Calculated properties

Calculations on a substitutional S dopant complexed with the O interstitial in diamond cubic Si (space group Fd-3m) (charge +2, Cs symmetry) with r²SCAN yield a mean distance from O to 2 Si neighbours (for the defect's O, 64-site cell, one k-point) of 1.617 Å and a net spin moment of 0 μB.
Calculations on O on C's site next to S on C's site in 4H-SiC (space group P63mc) (4H polytype, charge +2, C1 symmetry) with RPBE at r²SCAN's lattice yield a mean distance from O to 2 Si neighbours (for the defect's O) of 1.764 Å.
Calculations on an O-on-N substitution complexed with a P-on-Si substitution in beta-Si3N4 (space group P63/m) (charge -2, C1 symmetry) with RPBE at r²SCAN's lattice yield a mean distance from O to 2 Si neighbours (for the defect's O) of 1.642 Å.